formula	symmetry	case	experiment	method	remark	result
non-crystalline InGaZnO4 formed by cooling at 3 kelvin per picosecond	-	O atom (bonded to 1 In, 1 Ga and 2 Zn; to 1 In, 1 Ga and 1 Zn without the defect; 2.92 Å from the defect) at an O vacancy holding one H (charge +1; as H on metal; the missing O was bonded to 1 In, 1 Ga and 2 Zn; nearest metals Zn at 1.7 Å, Zn at 1.8 Å, Ga at 2.1 Å, In at 3.0 Å and Zn at 3.2 Å)	-	LAK on r2SCAN geometries	such values missed their lab check; a learned potential made the glass; includes a lasting rearrangement of the glass	NQCC C_Q for ¹⁷O -2.12 MHz
uncovered Ru(0001) surface	-	reaction W(CO)5* → W(CO)4* + CO* (further dissociation; following W(CO)6 → W(CO)5* + CO*; the grafted W is bonded to four Ru of the surface), surface supercell of 1.01 nm²	-	rev-vdW-DF2//r2SCAN+rVV10	not checked against measurements; the saddle may be that of another motion	ΔE‡ (from an intermediate) 0.32 eV; reverse activation barrier Ea(rev) 0.07 eV; ΔE‡_overall, largest rise from any state to a subsequent one 0.32 eV
Al(C2H5)F2 adsorbed on the Al/Co-terminated CoAl(110) surface	-	-	-	rev-vdW-DF2	this method missed its lab check	adsorption energy, with more negative values meaning stronger binding -1.76 eV; formation energy relative to Al(s), CH4(g), HF(g) and H2(g) -3.01 eV
gas-phase dissociative ionization e⁻ + SeH(OEt) → Se(OEt)⁺ + H + 2 e⁻	-	-	-	r2SCAN-D4//ωB97X-D3(BJ)	not checked against measurements	0 K thermochemical limit for the reaction 11.33 eV
CH3NC(CH2)NCH3/Si-terminated CoSi2(111) with an Cl precoverage of 5.4 nm⁻²	-	A = 1.12 nm²	-	rev-vdW-DF2	this method missed its lab check on clean surfaces; the surface itself rearranges; the layer has a lower arrangement that the search missed	reaction energy to form it from the gases CH4, NH3 and H2 2.78 eV; E_ads − E_ads(clean surface), positive if weaker -0.83 eV
wurtzite aluminum nitride	P6_3mc	Si(Al)–V(Al) pair, charge -1, C1 symmetry, atom: the defect's Si, with 4 N as neighbours	-	r2SCAN	-	maximum eigenvalue of the atom's 3×3 on-site Hessian block (all other atoms frozen) 41.3 eV/Å²; on-site IFC (intermediate axis, other atoms fixed) 28.4 eV/Å²; minimum principal value of the onsite force-constant tensor Φii (all other atoms clamped) 26.4 eV/Å²
bare Mo(110) versus amorphous SiO2 with 4.1 F per nm²	-	initial uptake of MoCl5 after the inhibitor (dimethylamino)trimethylsilane (100 Pa; a full layer wherever it stays), p_precursor = 10 Pa	-	transition-state theory on optB88-vdW//r2SCAN+rVV10 (no better than guessing on published processes)	r2SCAN+rVV10 missed its lab check on sticking probabilities; first steps on ideal surfaces, not a film's selectivity; one patch of a glass that a learned potential made; the limits are for a further step that takes 1 s or no time; the slab has a lower form; this approach missed its lab check on selectivity; uptake on Mo(110) may be too high; uptake on fluorinated SiO2 is rough	lower limit of log10 of the uptake rate on Mo(110) over that on fluorinated SiO2 (250 °C) 9.8; lower limit of log10 of the uptake rate on Mo(110) over that on fluorinated SiO2 (400 °C) 8.8; lower limit of log10 of the uptake rate on Mo(110) over that on fluorinated SiO2 (550 °C) 8.0; upper limit of log10 of the uptake rate on Mo(110) over that on fluorinated SiO2 (250 °C) 13.0; upper limit of log10 of the uptake rate on Mo(110) over that on fluorinated SiO2 (400 °C) 14.1; upper limit of log10 of the uptake rate on Mo(110) over that on fluorinated SiO2 (550 °C) 14.9
4H-silicon carbide	P6_3mc	Sc(Si) defect, k configuration on the Si sublattice, M(q = 0) = 1 μ_B, M(q = -1) = 0 μ_B	SiC (6H, P63mc): defect level above the valence band = 0.24 eV (for Sc, acceptor, thermal ionisation); SiC (phase not stated): defect level above the valence band = 0.5 eV (for Sc, acceptor, thermal activation energy at low concentration)	r2SCAN	this method missed its lab check	trap level Et − Ev (1-/0) 0.23 eV; trap depth Ec − Et (1-/0) 2.38 eV